Simulation summary

Calculations on a defect pair of F on the O site and the H interstitial in monoclinic HfO2 (P2_1/c, #14) with HSE yield a metastable transition level above valence band (-1/-2) of 5.41 eV and a metastable transition level below conduction band (-1/-2) of 0.28 eV.